Computed values

compound; symmetry; case; functional; remark; maximum zone-center phonon frequency (no LO-TO splitting) [cm^-1]
NiAuAgIn2; P3m1; -; MACE-MPA-0 (machine-learned potential); without LO-TO splitting; 180
SnZrBr6; R-3; -; DFT-PBEsol; without LO-TO splitting; 197
Sr2AuO2Br; R-3m, no. 166; -; MACE-MPA-0 (machine-learned potential); without LO-TO splitting; 475
ordered Hf0.2Zr0.8; Immm, no. 71; -2% (010) biaxial strain; PET-MAD-S 1.6 (machine-learned potential); without LO-TO splitting; 187
AuSn2; R-3m, no. 166; shear strain of +2.25% between the [11-20] and [0001] directions; SOGGA; without LO-TO splitting; 118
Cu2CdSnS2Se2; Fmm2, no. 42; -; SevenNet-0 (machine-learned potential); without LO-TO splitting; 272
BeGeN2; I-42d; -; DFT-r2SCAN; without LO-TO splitting; 786
B2NP; P-4m2, no. 115; at p = 8 GPa; vdW-DF3-opt2; without LO-TO splitting; 934